With PBEsol, we obtain for Ba6RuPtPd8Au8 (space group P2) a density of states within about 0.4 eV of the Fermi energy of 0.446 states/eV per atom and a ΔE_mix vs. P2 Ba3PtPd4Au4 and P2 Ba3RuPd4Au4 of -5.014 meV atom⁻¹.
With r2SCAN+SOC, we obtain for a (110) slab of Ge3Te4 (space group No. 12) (11.4-Å-thick slab) (remark: doubtful: it includes the strain energy of another functional's geometry) a surface energy γ of 0.2 J/m^2.
Calculations on neutral interstitial O (O_i) in Y6RuI10 (space group No. 2) (supercell size: 34 atoms) with HSE06 yield a net spin magnetic moment per cell of 0.000 Bohr magnetons and a max. atomic spin moment ms of 0.255 Bohr magnetons.
With r2SCAN, we obtain for Hf3CSb (space group No. 63) a density of states within about 0.2 eV of the Fermi energy of 0.393 states/eV per atom.
With HISS, we obtain for neutral interstitial N (N_i) in La5Sn3Cl (space group No. 193) (supercell size: 36 atoms) (remark: doubtful: the average over energy may be far from the value at the Fermi level itself, and can even change the other way) a density of states within about 0.4 eV of the Fermi energy of 0.539 states/eV per atom.
With r2SCAN+D3(BJ), we obtain for HfSnS4 (space group P21/m) a formation energy of -1.2 eV atom⁻¹.
Calculations on Pd9Ag2Sn (space group P4/mmm) with r2SCAN yield a density of states within about 0.4 eV of the Fermi energy of 0.788 states/eV per atom.
With PBEsol+DMFT, we obtain for a (11-20) slab of SrNiCu2 (space group No. 166) (4.1-Å-thick slab) a largest persistent d-electron local moment in the paramagnet of 0.284 Bohr magnetons, a largest instantaneous d-shell magnetic moment of 0.944 Bohr magnetons and a quasiparticle mass enhancement 1/Z of 1.607.
Calculations on the (101) surface of Nb4W5Mo (space group P4/mmm) (12.5 Å film) with r2SCAN+SOC (remark: doubtful: it includes the strain energy of another functional's geometry) yield a surface energy γ of 3.6 J/m^2.
With PBEsol, we obtain for CsRb2Ag3As2 (space group No. 166) an elastic stiffness constant C44 of 13.13 GPa, a largest normal-mode wavenumber at the simulation cell's Brillouin-zone center of 236.7 cm⁻¹, a ΔE_mix vs. R-3m Cs3Ag3As2 and R-3m Rb3Ag3As2 of -13.03 meV atom⁻¹, a Voigt-Reuss-Hill Poisson ratio ν_VRH of 0.294, a longitudinal sound speed in the polycrystalline material of 2.673 km/s and an aggregate shear-wave velocity VS of 1.444 km/s.
Calculations on Ta3V3Si2 (space group No. 155) with MS1 yield a density of states within about 0.4 eV of the Fermi energy of 1.072 states/eV per atom and a ΔE_mix vs. Pm-3n V3Si and Pm-3n Ta3Si of 25.28 meV atom⁻¹.
With PET-MAD-S 1.6 (machine-learned potential), we obtain for Ta4SiSe8 (space group No. 216) a frequency of the lowest Γ-point optical mode (negative values denote imaginary frequencies) of 60.05 cm⁻¹.
With r2SCAN, we obtain for a (11-20) film of Zr2Zn2GaAl (about 8 Å thick, with Sn for the outermost Al) a density of states within about 0.2 eV of the Fermi energy of 0.474 states/eV per atom.
Calculations on a (110) slab of RuNiCuAl2 (space group No. 107) (8.4-Å-thick slab) with r2SCAN yield a surface energy γ of 2.0 J/m^2.
With PBEsol, we obtain for MAX-phase Zr2InN a volume of 17 Å³ per atom.
With TPSS, we obtain for B at the Si position (B_Si) in TiOsRuSi (space group No. 216) (substituted fraction x = 1/8) (remark: doubtful: it includes the strain energy of another functional's geometry) an energy of substitution of 2.9 eV.
With PBEsol, we obtain for a (110) slab of tetragonal germanium phosphide (12.5-Å-thick slab) (remark: doubtful) a WF of 4.5 eV.
With r2SCAN, we obtain for a (010) slab of Pd5Sn (space group No. 12) (8.0-Å-thick slab) a WF of 4.8 eV.
With PBEsol, we obtain for a (110) slab of HgSb2 (space group No. 141) (8.2-Å-thick slab) an ionization energy of 4.2 eV.
With HSE06, we obtain for Mn4Pt2CuAg (space group C222) (remark: not the ground state) a density of states within about 0.4 eV of the Fermi energy of 0.255 states/eV per atom, a near-EF spin polarization of -8.95 %, a GH of 43.33 GPa, a Young's modulus (Voigt–Reuss–Hill average) of 115.9 GPa, a largest normal-mode wavenumber at the simulation cell's Brillouin-zone center of 240.9 cm⁻¹ and a max. atomic spin moment ms of 4.450 Bohr magnetons.
With TM, we obtain for Si at the Al position (Si_Al) (site 6 of 6) in CoCu3Al6 (space group No. 156) (substituted fraction x = 1/18) (remark: doubtful: it includes the strain energy of another functional's geometry) an energy of substitution of 0.6 eV.
With rev-vdW-DF2, we obtain for Lu at the W position (Lu_W) in δ-tungsten carbide (substituted fraction x = 1/18) (remark: doubtful: it includes the strain energy of another functional's geometry) an energy of substitution of 2.8 eV.
With LDA, we obtain for Ag (silver) a density of states within about 0.2 eV of the Fermi energy of 0.268 states/eV per atom and a mean carrier speed at the Fermi energy of 14.11 10⁵ m/s.
Calculations on FeSi4P4 (space group No. 1) with PBEsol+DMFT yield a largest persistent d-electron local moment in the paramagnet of 0.000 Bohr magnetons and a largest instantaneous d-shell magnetic moment of 1.521 Bohr magnetons.